DFT results

r2SCAN meta-GGA run on In at the Σ9 (114)[1-10] symmetric tilt grain boundary in bcc Mo, substituting on the most compressed Mo site, one solute atom per 0.84 nm² (remark: this method missed its lab check) finished: ΔE_seg (bulk Mo substitutional reference, negative = exothermic segregation) = -0.24 eV
r2SCAN meta-GGA run on Ti at the coincidence interface of Mo(001) with TiN(001), one solute atom per 0.79 nm², matched at 8:9 surface cells, rotated by 45°, TiN strained by -0.7% and -0.7% (remark: not checked against measurements; an idealized interface, with no sites tried inside the TiN) finished: lowest segregation energy, referenced to a substitutional site in bulk Mo (negative values favour segregation) = -0.25 eV